First-principles data

DFT (PBEsol) run on MgCdZn2S4 (P3m1), neutral F interstitial, under +1.5% of biaxial strain in the (0001) plane, 32-atom cell finished: largest displacement of a host atom = 0.267 Å
DFT (PBE) run on In2BAs3 (No. 156), neutral As vacancy (next to 1 B), under +3% of biaxial strain in the (0001) plane (on the ordered crystal's own axes), 24-atom cell finished: largest displacement of a host atom = 0.522 Å
DFT (PBEsol) run on wurtzite CdO (P63mc), neutral H interstitial, 36-atom cell finished: largest displacement of a host atom = 0.850 Å
DFT (PBEsol) run on NbVC2 (R-3m), neutral N interstitial, 28-atom cell finished: largest displacement of a host atom = 1.519 Å
DFT (PBEsol) run on Sc2InGaO6 (R3), neutral Cu interstitial, 40-atom cell finished: largest displacement of a host atom = 0.322 Å
DFT (PBE) run on ScGa2AlN4 (P-42m), neutral Ga interstitial, 32-atom cell finished: largest displacement of a host atom = 1.130 Å
DFT (r2SCAN) run on fcc Ru, neutral Ru interstitial, 36-atom cell finished: largest displacement of a host atom = 1.083 Å
DFT (PBE) run on KLaTi2O6 (No. 8), neutral O vacancy (site 2 of 4), 30-atom cell finished: largest displacement of a host atom = 0.215 Å
DFT (PBEsol) run on ThZn4 (No. 139), neutral interstitial C, under -1.5% of biaxial strain in the (001) plane, 25-atom cell finished: largest displacement of a host atom = 0.229 Å
DFT (PBEsol) run on MgCu4Sn (No. 216), neutral interstitial N, 24-atom cell finished: largest displacement of a host atom = 0.402 Å
DFT (PBEsol) run on spinel ZnIn2O4, neutral interstitial F, 28-atom cell finished: largest displacement of a host atom = 0.110 Å
DFT (PBEsol) run on YSc2N3 (No. 164), neutral interstitial H, 36-atom cell finished: largest displacement of a host atom = 0.143 Å
DFT (PBE) run on La3CuGeSe7 (No. 173), neutral Se vacancy (site 3 of 3), 24-atom cell finished: largest displacement of a host atom = 0.441 Å
r2SCAN+D3(BJ) run on trigonal Se, neutral interstitial H, 27-atom cell finished: largest displacement of a host atom = 0.302 Å
DFT (r2SCAN) run on SiC (No. 156), neutral interstitial O, 40-atom cell finished: largest displacement of a host atom = 0.461 Å
r2SCAN+D3(BJ) run on HfPtSe2Te2 (No. 156), neutral Te interstitial, 24-atom cell finished: largest displacement of a host atom = 0.341 Å